Simulation summary

Within SCAN, tetragonal RbCoF$_3$ (P4/mmm, No. 123) (with the lattice vectors of KCoF$_3$) (remark: doubtful: the run may have ended in a false, metastable or unconverged electronic or spin state) is found to have a density of states within about 0.4 eV of the Fermi level of 0.696 states/eV per atom and a largest spin moment on one atom of 2.730 μB. Measurements on unstrained RbCoF3 (phase not stated) find an ordered moment of 3 μB (for Co, 4.2 K).
tetragonal Sn$_4$SSe$_2$Te (P4/mmm, No. 123) was studied in PBEsol, where its shear modulus (Hill average) equals 27.91 GPa, its Young's modulus (Hill average) equals 71.41 GPa, its elastic constant C11 equals 89.31 GPa, its elastic constant C12 equals 60.43 GPa, its elastic constant C13 equals 10.50 GPa and its elastic constant C33 equals 144.5 GPa.
Within PBEsol, monoclinic Ag$_4$Cd$_2$SnGeS$_8$ (Pm, No. 6) is found to have a mean electron effective mass of 0.09 m_e.
cubic FeCu$_2$Ga (Fm$\bar{3}$m, No. 225) (under an applied pressure of 6 GPa) was studied in LAK, where its volume equals 12.6 Å³/atom.